La₂Y₄Sn₃O₂ [#139] was studied in HISS, where its DOS near E_F (about ±0.4 eV) equals 0.448 states/eV per atom.
FeRuP₂ [#5] was studied in PBEsol, where its volumetric mass density equals 7.327 g/cc, its mean nearest-neighbor separation equals 2.298 Å, its avg. distance from Ru to its 6 NNs equals 2.348 Å and its avg. distance from Fe to its 6 NNs equals 2.351 Å.
Within HSE06+D3(BJ), Nb₂CSe₂ [#12] is found to have a volume of 16.1 Å³ per atom.
Within PET-OMat-S (machine-learned potential), RhCuNi₂Pd₂ [#107] is found to have a bulk elastic modulus of 172 GPa.
WRu₃Al₂ [#123] was studied in r2SCAN+SOC, where its DOS near E_F (about ±0.2 eV) equals 0.500 states/eV per atom.
a (11-20)-oriented Ca₄La surface [#166] (3.8 Å thin film) was studied in HSE06, where its calculated band gap equals 0.00 eV.
Within r2SCAN, a neutral zinc vacancy defect in YZnGa₂ [#123] (32-atom host supercell, chemical potentials taken from the elemental phases) is found to have an energy of formation of 0.98 eV.
Within HSE06, Ru2Co3 [C2/m] (remark: doubtful: it includes the strain energy of another functional's geometry) is found to have a heat of formation of 0.04 eV atom⁻¹.
Within r2SCAN+SOC, a substitutional germanium impurity at the aluminum site (site 2 of 2) in In₄GaAl₃P₈ [#8] (substitution level 1/6) (remark: doubtful: it includes the strain energy of another functional's geometry) is found to have a substitution energy E_sub of 2.36 eV.
Within rev-vdW-DF2, a substitutional manganese impurity at the titanium site in TiAl₂ [#194] (substitution level 1/12) is found to have a DOS near E_F (about ±0.4 eV) of 0.505 states/eV per atom, an electron spin polarization in an energy window around E_F of 0.40 %, a net μ_spin per cell of 2.214 μ_B and a largest atomic spin magnetic moment of 3.039 μ_B.
Within r2SCAN, a (100)-oriented V₇Co surface [#139] (4.1 Å thin film) is found to have a surface energy per unit area of 2.79 J/m².
Mg₄In₂AsPN₈ [#6] was studied in HSE06 (remark: doubtful: it includes the strain energy of another functional's geometry), where its Mg₂InPN₄–Mg₂InAsN₄ mixing energy (Pmn21 endmembers as reference) equals 4.468 meV atom⁻¹.
Within LDA, Zn₃CdSSe₂Te [#46] (remark: doubtful: it includes the strain energy of another functional's geometry) is found to have a Cd₄SSe₂Te–Zn₄SSe₂Te mixing energy (Amm2 endmembers as reference) of 12.34 meV atom⁻¹.
Within PET-MAD-S 1.6 (machine-learned potential), TiNb₂C₂ [#15] is found to have a minimum optical phonon frequency ω_min at the Γ point (imaginary modes negative) of -81.93 cm^-1.
Pd₂Te₃ [#166] was studied in r2SCAN, where its DOS near E_F (about ±0.2 eV) equals 0.376 states/eV per atom.
Within rVV10, TaPtS₂Se₂ [#8] is found to have a bulk elastic modulus of 44 GPa.
P substituting for Bi (3-fold site) in Bi2TeO5 [Aem2] (1 in 8) was studied in r2SCAN+D3(BJ)-ATM, where its substitution energy E_sub equals -0.85 eV.
Within r2SCAN, a (10-10)-oriented Ca₂RuGa₃ surface [#194] (14.2 Å thin film) is found to have a mean nearest-neighbor separation of 2.760 Å, a film thickness (nucleus to nucleus) of 12.72 Å and a shortest interatomic distance of 2.577 Å.
a (110)-oriented K₅H₃F₂ surface [#12] (14.6 Å thin film) was studied in LDA, where its E_vac − E_CBM equals 1.05 eV.
Within PBEsol, a neutral silicon vacancy defect in BaAl₂Si₂ [#139] (25-atom host supercell, chemical potentials taken from the elemental phases) is found to have an energy of formation of 1.11 eV.
Ge₂SeTe [#8] was studied in HSE06, where its calculated band gap equals 0.78 eV.
Within LDA, Al3GaSb2As2 [Cmm2] is found to have a volume of 25.2 Å³ per atom.
a (11-20)-oriented RbTlI₂ surface [#160] (12.3 Å thin film) was studied in PBEsol, where its calculated minimum direct band gap equals 2.679 eV.
Within r2SCAN, a (11-20)-oriented Li₂UN₂ surface [#164] (8.6 Å thin film) is found to have a DOS near E_F (about ±0.2 eV) of 0.236 states/eV per atom, an electron spin polarization in an energy window around E_F of 99.83 % and a largest atomic spin magnetic moment of 2.159 μ_B.
Within vdW-DF2, Pt₃NiO₈ [#166] (remark: doubtful) is found to have an effective mass of electrons of 2.34 m_0.
MoN [P63/mmc] was studied in AM05, where its DOS near E_F (about ±0.4 eV) equals 0.423 states/eV per atom.
a (010)-oriented CaMg₂Rh surface [#62] (3.9 Å thin film) was studied in r2SCAN, where its mean nearest-neighbor separation equals 2.600 Å, its film thickness (nucleus to nucleus) equals 3.152 Å and its shortest interatomic distance equals 2.523 Å.
Sn₃Ge₂Si [#8] was studied in r2SCAN, where its volume equals 28.1 Å³ per atom.
Within r2SCAN, a neutral vanadium vacancy defect in V₂MoAu [#123] (cell size N_atoms = 32) is found to have an average outward displacement of the defect's nearest neighbors of -0.048 Å and a maximum host-atom displacement Δr_max of 0.080 Å.
Within PBEsol, the (010) surface of Rb2CaSn2Se4 [C2/m] (8.3 Å film) is found to have a surface energy per unit area of 0.33 J/m².
Cd substituting for In (site 3 of 6) in In6AsSb5 [P1] (1 in 18) was studied in r2SCAN, where its a-axis length equals 4.567 Å, its lattice parameter b equals 9.156 Å, its lattice constant c equals 10.25 Å, its average bond length at the dopant site (4 nearest neighbors) equals 2.786 Å and its volumetric strain based on volume per atom equals -0.656 %.
Within PBEsol+D3(BJ), a (010)-oriented Be₂ZnTe₃ surface [#9] (18.3 Å thin film) is found to have an ionization potential (IP) of 5.18 eV.